Compound & Case & Theory & Remark & Result \\
\hline
hydroxylated α-cristobalite SiO$_2$(101) (single silanols, 4.9 OH/nm²) & C atom (in C9H17HfN2O3; bonded to H, 2 C and Hf; one of 5 alike) of the adsorbed product of the step O-Hf(C5H5)(NMe2)2* + O3 → O-Hf(C5H5)(NMe2)(NMeCH2-OOOH)* (earlier: HfCp(NMe2)3 binds at O-H and loses NMe2 as HNMe2), at a coverage of 0.61/nm² & r2SCAN ΔSCF on r2SCAN+rVV10 geometries & not checked against measurements; the product may have lower forms & core-level C 1s binding-energy shift (relative to C bonded to H, 2 C and Hf in gaseous HfCp(NMe2)3) 0.34 eV; initial-state part of the C 1s shift (relative to C bonded to H, 2 C and Hf in gaseous HfCp(NMe2)3) 0.85 eV; final-state (screening) part of the C 1s shift (relative to C bonded to H, 2 C and Hf in gaseous HfCp(NMe2)3) -0.51 eV \\
clean Mo(110) & C atom (in CH3Al; bonded to 3 H and Al) of the adsorbed product of the step AlMe2* → AlMe* + Me* (earlier: AlMe3 monomer dissociates at its bond to Me), at a coverage of 0.89/nm² & RPBE ΔSCF on r2SCAN+rVV10 geometries & not checked against measurements; the product may have lower forms; a charge-transfer final state, so the main line may lie higher & core-level C 1s binding-energy shift (relative to C bonded to 3 H and Al in gaseous AlMe3, after adding the adsorbate-free surface's work function) -1.37 eV \\